Simulation summary

KBiNb2O6 (space group Pmm2) was studied in DFT (PBE), where its formation energy per atom equals -2.14 eV atom⁻¹.

Within DFT (PBEsol), HfTiSi4 (space group F222) (remark: doubtful: it includes the strain energy of another functional's geometry) is found to have a formation energy per atom of -0.61 eV atom⁻¹.

Within PW91, Pt3Zn3Al2 (space group R3m) (remark: doubtful: it includes the strain energy of another functional's geometry) is found to have a formation energy per atom of -0.48 eV atom⁻¹.

Within LAK, HfZrTiN3 (space group P3m1) (remark: doubtful: it includes the strain energy of another functional's geometry) is found to have a formation energy per atom of -1.80 eV atom⁻¹.

Ta3Nb3Ga2 (space group Pmm2) was studied in PET-MAD-S 1.6 (machine-learned potential), where its formation energy per atom equals -0.21 eV atom⁻¹.

Cu6CoO4 (space group P42/nmc) was studied in PBE+U, where its formation energy per atom equals -0.60 eV atom⁻¹.

Within SCAN, Ga2AlAs3 (space group Cm) (remark: doubtful: it includes the strain energy of another functional's geometry) is found to have a formation energy per atom of -0.44 eV atom⁻¹.

Within RPBE, Sn6GeSi9 (space group R3m) is found to have a formation energy per atom of 0.16 eV atom⁻¹.

Within PBE+D3, Ga4Te3S (space group P3m1) is found to have a formation energy per atom of -0.41 eV atom⁻¹.

Within DFT (PBE), NbSi5C3Ge3 (space group P3m1) (remark: doubtful: it includes the strain energy of another functional's geometry) is found to have a formation energy per atom of 0.17 eV atom⁻¹.

Within r2SCAN meta-GGA, NiRu (space group Pmm2) (remark: doubtful: it includes the strain energy of another functional's geometry) is found to have a formation energy per atom of 0.13 eV atom⁻¹.

Within WC, TlGa3AlN5 (space group R3m) (remark: doubtful: it includes the strain energy of another functional's geometry) is found to have a formation energy per atom of -0.38 eV atom⁻¹.

In3AlSb4 (space group Cm) (ordered Cm structure with 42% unlike-atom pairs) was studied in DFT (PBEsol), where its formation energy per atom equals -0.08 eV atom⁻¹.

Ba2SI2 (space group Ibam) was studied in DFT (PBE), where its formation energy per atom equals -1.96 eV atom⁻¹.

TiReS2Te2 (space group P-6m2) was studied in r2SCAN+D3(BJ) (remark: doubtful: it includes the strain energy of another functional's geometry), where its formation energy per atom equals -0.45 eV atom⁻¹.

Within DFT (PBE), Al4As3Sb (space group Pmm2) is found to have a formation energy per atom of -0.39 eV atom⁻¹.